Simulation summary

r2SCAN+U shifted to the HSE06 gap gives Fe3(BO3)2 [No. 58] a static refractive index n(0) of 1.85, an optical permittivity ε_opt of 3.42, a n(589 nm) of 1.88, a long-wavelength birefringence of 0.030, a birefringence at 589 nm of 0.030 and an Abbe coefficient of 39.